Calculated properties

Calculations on WOCl₄ + HBr → WOBrCl₃ + HCl (gas-phase protonolysis) with transition-state theory with Eckart tunneling on PBE0-D3(BJ)//ωB97X-D3(BJ) (remark: the same calculation in ωB97M-V missed its lab check on rates) yield a base-10 logarithm of the limiting high-pressure rate constant k∞ in cm³ molecule⁻¹ s⁻¹ at 100 °C of -18.1, a base-10 logarithm of the limiting high-pressure rate constant k∞ in cm³ molecule⁻¹ s⁻¹ at 200 °C of -17.1, a base-10 logarithm of the limiting high-pressure rate constant k∞ in cm³ molecule⁻¹ s⁻¹ at 300 °C of -16.4 and a base-10 logarithm of the limiting high-pressure rate constant k∞ in cm³ molecule⁻¹ s⁻¹ at 400 °C of -15.9.
With transition-state theory with Eckart tunneling on ωB97M-V//ωB97X-D3(BJ), we obtain for the formation of PtO(PF₃)₃ and N₂ from Pt(PF₃)₃ and N₂O by gas-phase O-atom transfer (remark: this method missed its lab check on rates; needs a change of spin, so may be far slower; a path in another spin may be far faster; strong spin-orbit coupling is left out; a far lower saddle may exist) a log10(k∞/cm³ molecule⁻¹ s⁻¹) at 100 °C on the triplet surface of -52.1, a log10(k∞/cm³ molecule⁻¹ s⁻¹) at 200 °C on the triplet surface of -43.7, a log10(k∞/cm³ molecule⁻¹ s⁻¹) at 300 °C on the triplet surface of -38.3 and a log10(k∞/cm³ molecule⁻¹ s⁻¹) at 400 °C on the triplet surface of -34.5.